Computed values

- NbWGe₂Si₂ (P4mm, No. 99): DFT (PBE) density of states N(E) averaged over approximately EF ± 0.2 eV 0.273 states/eV per atom, direction-averaged Drude plasma frequency 3.688 eV, free-carrier plasma energy in the ab plane 4.233 eV, ħω_p,c 2.227 eV, mean ρ0 × λ over crystal directions 21.47 10⁻¹⁶ Ω m², bulk resistivity × MFP, basal plane 16.42 10⁻¹⁶ Ω m²
- niobium tungsten molybdenum sulfide NbWMoS₆, 2D slab: DFT-LDA density of states N(E) averaged over approximately EF ± 0.2 eV 0.364 states/eV per atom
- zinc germanide Zn₅Ge (R32, No. 155), on the lattice of Zn5Sb: DFT (PBE) density of states N(E) averaged over approximately EF ± 0.2 eV 0.295 states/eV per atom
- Mn₄AuZn₃ intermetallic (P4/mmm, No. 123), -1% uniaxial strain along [100]: DFT (PBE) density of states N(E) averaged over approximately EF ± 0.2 eV 0.611 states/eV per atom, spin polarization around the Fermi energy -34.12 %, largest single-site spin moment (m_max) 3.631 μB, strain energy 0.158 meV atom⁻¹, σ (uniaxial, tension positive) -0.194 GPa
- HfAl intermetallic (P4/mmm, No. 123): r2SCAN meta-GGA density of states N(E) averaged over approximately EF ± 0.2 eV 0.655 states/eV per atom, ⟨vF⟩ 5.640 10⁵ m/s, GH 70.35 GPa, polycrystalline Young's modulus (Hill) 176.3 GPa, c11 199.6 GPa, c12 80.92 GPa
- SnSb (P-6m2): DFT-LDA density of states N(E) averaged over approximately EF ± 0.2 eV 0.539 states/eV per atom
- yttrium tantalum copper silicide YTaCu₂Si₄ (P4mm, No. 99), +2.4% biaxial strain in the (110) plane: DFT (PBE) density of states N(E) averaged over approximately EF ± 0.2 eV 0.278 states/eV per atom, strain energy 13.71 meV atom⁻¹, mean in-plane normal stress in the tension-positive convention 5.447 GPa
- tungsten molybdenum nitride WMoN₂ (P3̄m1, No. 164), +2.25% shear strain between [0001] and [1-100]: DFT (PBEsol) density of states N(E) averaged over approximately EF ± 0.2 eV 0.455 states/eV per atom, ⟨vF⟩ 7.162 10⁵ m/s
- NiCuAl2 (Imm2): DFT (PBEsol) density of states N(E) averaged over approximately EF ± 0.2 eV 0.379 states/eV per atom, ⟨vF⟩ 6.698 10⁵ m/s
- Sn₂TiS₃Se₃ (P3m1, No. 156), at 0.5 GPa: DFT (PBEsol) density of states N(E) averaged over approximately EF ± 0.2 eV 0.109 states/eV per atom
- Pt₂Cu₃ intermetallic (P6₃/mmc, No. 194): rVV10 density of states N(E) averaged over approximately EF ± 0.2 eV 1.011 states/eV per atom
- RuCo intermetallic (Cm, No. 8): DFT (PBE) density of states N(E) averaged over approximately EF ± 0.2 eV 1.259 states/eV per atom, spin polarization around the Fermi energy -3.61 %, largest single-site spin moment (m_max) 0.839 μB